Computed values

Q: What does revTPSS give for Ca$_{5}$YPbCBiO (space group Pmmm, No. 47)?
A: The D$_{calc}$ is 5.15 g cm⁻³ and the electronic density of states at the Fermi level N(E$_{F}$) is 0.05 per eV per atom.

Experiment gives Bi2Te3 (tellurobismuthite, Bi2Te2S type, R-3m) a density of 7.862 g/cm³ (298 K, X-ray diffraction).
Task: estimate the vdW-DF-cx result for Bi$_{2}$Te$_{3}$ (space group P-3m1, No. 164).
Answer: D$_{calc}$ 7.65 g cm⁻³ and decomposition energy ΔE$_{d}$ (compound minus competing phases) 11 meV per atom

Task: estimate the r2SCAN+rVV10 result for Ba6Bi3O2 (space group I4/mmm).
Answer: D$_{calc}$ 6.16 g cm⁻³, decomposition energy ΔE$_{d}$ (compound minus competing phases) 63 meV per atom, energy of cohesion 4.18 eV atom⁻¹ and electronic density of states at the Fermi level N(E$_{F}$) 0.54 per eV per atom

Task: estimate the r2SCAN+rVV10 result for SrAlH$_{5}$ (space group P2$_{1}$2$_{1}$2$_{1}$, No. 19).
Answer: D$_{calc}$ 2.74 g cm⁻³, decomposition energy ΔE$_{d}$ (compound minus competing phases) -32 meV per atom and energy of cohesion 2.91 eV atom⁻¹